1. RbLi2Cd2F7 (space group I4/mmm, no. 139): HSE06 computed minimum direct band gap 7.02 eV, computed band gap with SOC 5.43 eV
2. Na3ScPu2Se6 (space group C2/m): r2SCAN+rVV10 computed minimum direct band gap 0.53 eV, computed band gap with SOC 0.54 eV
3. RhPTe (space group P21/c, no. 14): HSE06 computed minimum direct band gap 1.02 eV, computed band gap with SOC 0.49 eV, computed direct band gap with SOC 0.87 eV
4. Fe3O2(BO3) ludwigite (space group Pnma, no. 62): r2SCAN+U computed minimum direct band gap 0.43 eV
5. KIrCl2F4 (space group P42/mcm, no. 132): HSE06 computed minimum direct band gap 1.62 eV
6. RbSrErBr6 (space group P-31c, no. 163): HSE06 (remark: 4f levels left out) computed minimum direct band gap 5.97 eV
7. Rb2Pu3O8(SeO3)2 (space group P-1, no. 2): r2SCAN computed minimum direct band gap 1.14 eV, computed band gap with SOC 1.06 eV
8. PtVS4 (space group P1, no. 1): HSE06 computed minimum direct band gap 1.16 eV, computed band gap with SOC 1.12 eV
9. KCu(SO4)2 (space group C2/m, no. 12): HSE06 computed minimum direct band gap 1.94 eV, computed band gap with SOC 1.77 eV
10. Tl3In3SnBr8 (space group R-3m, no. 166): HSE06 computed minimum direct band gap 2.22 eV, computed band gap with SOC 2.09 eV, computed direct band gap with SOC 2.09 eV
11. TlZnMoF6 (space group Imma, no. 74): HSE06 computed minimum direct band gap 3.27 eV
12. Li2PbSnCl6 (space group R3, no. 146): HSE06 computed minimum direct band gap 4.53 eV, computed band gap with SOC 3.85 eV, computed direct band gap with SOC 3.98 eV